Simulation summary

InAl3AsSb3 in Amm2, neutral As antisite on the In site (As_In), 32-atom cell, μ_i = μ_i(pure element)
functional: r2SCAN+rVV10
formation energy: 1.82 eV

ScTi2PtN in I4/mcm, neutral Ti-site vacancy (V_Ti), 30-atom cell, μ_i = μ_i(pure element)
functional: DFT (PBEsol)
formation energy: 3.75 eV

La2AuGe in P2_1/m, neutral Ge-site vacancy (V_Ge), 32-atom cell, μ_i = μ_i(pure element)
functional: r2SCAN meta-GGA
formation energy: 2.30 eV

TiTaW2 in P-3m1, neutral W-site vacancy (V_W) (next to 4 Ti and 4 W), 36-atom cell, μ_i = μ_i(pure element)
functional: HSE06 hybrid DFT
remark: doubtful: it includes the strain energy of another functional's geometry
formation energy: 4.12 eV

1T-PtSe2 in P-3m1, neutral N in an interstitial position (N_i), supercell of 27 atoms, under selenium-rich conditions
functional: HSE06+D3(BJ)
remark: doubtful: it includes the strain energy of another functional's geometry
formation energy: 3.35 eV

Sn5Ge2Si3 in Imm2, neutral Ge vacancy (site 2 of 2), 30-atom cell, from the pure elements
functional: HSE06 hybrid DFT
remark: doubtful: it includes the strain energy of another functional's geometry
formation energy: 2.36 eV

Li2MgSi in F-43m, neutral Mg antisite on the Li site (Mg_Li) (next to 4 Li and 4 Si), 64-atom cell, μ_i = μ_i(pure element)
functional: PET-OMat-S (machine-learned potential)
formation energy: 0.68 eV

Ca2Mg3Zn in P6_3/mmc, neutral N in an interstitial position (N_i), 36-atom cell, μ_i = μ_i(pure element)
functional: SG4
remark: doubtful: it includes the strain energy of another functional's geometry
formation energy: -0.83 eV

FeIr4Co3 in I4/mmm, neutral Ir antisite on the Co site (Ir_Co) (next to 4 Fe and 8 Ir), 32-atom cell, μ_i = μ_i(pure element)
functional: SOGGA
remark: doubtful: it includes the strain energy of another functional's geometry
formation energy: -0.21 eV

ZnHfN2 in I-42d, neutral Hf antisite on the Zn site (Hf_Zn), 32-atom cell, μ_i = μ_i(pure element)
functional: DFT (PBEsol)
remark: doubtful
formation energy: -0.98 eV

PtTeSe4, neutral Se-site vacancy (V_Se) (next to 2 Pt and 1 Te) in a sheet, 36-atom cell, μ_i = μ_i(pure element)
functional: SevenNet-0 (machine-learned potential)
formation energy: -0.08 eV

SnZnSeTe in Cm, neutral Zn vacancy, 36-atom cell, from the pure elements
functional: vdW-DF3-opt2
remark: doubtful: it includes the strain energy of another functional's geometry
formation energy: 1.15 eV

Fe2IrZn in Cmmm, neutral Zn-site vacancy (V_Zn), 32-atom cell, μ_i = μ_i(pure element)
functional: BEEF-vdW
remark: doubtful: it includes the strain energy of another functional's geometry
formation energy: 1.18 eV

SrRhGe3 in I4mm, neutral Ge antisite on the Rh site (Ge_Rh), 25-atom cell, μ_i = μ_i(pure element)
functional: PET-OMat-S (machine-learned potential)
formation energy: 1.79 eV

Ce4Rh12Si in Im-3m, neutral Ce-site vacancy (V_Ce), 34-atom cell, μ_i = μ_i(pure element)
functional: r2SCAN+rVV10
formation energy: 5.99 eV

Sn6Sb2TeSe3 in P-1, neutral Sn vacancy (next to 3 Sb and 3 Se), 36-atom cell, from the pure elements
functional: HSE06 hybrid DFT
remark: doubtful: it includes the strain energy of another functional's geometry
formation energy: 0.51 eV

Sr2Ir3AgSn4 in P-4m2, neutral Sn-site vacancy (V_Sn) (site 2 of 3), 30-atom cell, μ_i = μ_i(pure element)
functional: r2SCAN+SOC
remark: doubtful: it includes the strain energy of another functional's geometry
formation energy: 2.78 eV

MgTiGa2 in P4/mmm, neutral Ti antisite on the Ga site (Ti_Ga), 32-atom cell, μ_i = μ_i(pure element)
functional: DFT (PBEsol)
formation energy: 0.92 eV

Ag9In4 in P-43m, neutral Ag antisite on the In site (Ag_In) (9-fold site), supercell of 52 atoms, under silver-rich conditions
functional: r2SCAN+D4
remark: doubtful
formation energy: -0.14 eV

Ca2Ir2Al3 in C2/m, neutral Ir antisite on the Al site (Ir_Al) (next to 3 Al and 3 Ir), 28-atom cell, μ_i = μ_i(pure element)
functional: OFR2
remark: doubtful: it includes the strain energy of another functional's geometry
formation energy: 1.40 eV

Co2Ni2Si3Ge5 in Cm, neutral Ge antisite on the Si site (Ge_Si) (site 2 of 3), 36-atom cell, μ_i = μ_i(pure element)
functional: r2SCAN meta-GGA
formation energy: 0.28 eV

Ti3VN4 in Cmmm, neutral vanadium-site vacancy (v_V), 32-atom cell, μ_i = μ_i(pure element)
functional: r2SCAN meta-GGA
formation energy: 1.71 eV

Fe4Co3Ni3 in Pm, neutral Co-site vacancy (V_Co) (next to 4 Co, 2 Fe and 6 Ni), 40-atom cell, μ_i = μ_i(pure element)
functional: r2SCAN meta-GGA
remark: doubtful: the cells may differ in a second way, such as a distortion that only some of them made, so their differences needn't come from the stated change
formation energy: 1.09 eV

Al4NP3 in Amm2, neutral P-site vacancy (V_P) (site 1 of 2), 32-atom cell, μ_i = μ_i(pure element)
functional: DFT-LDA
remark: doubtful: it includes the strain energy of another functional's geometry
formation energy: 2.77 eV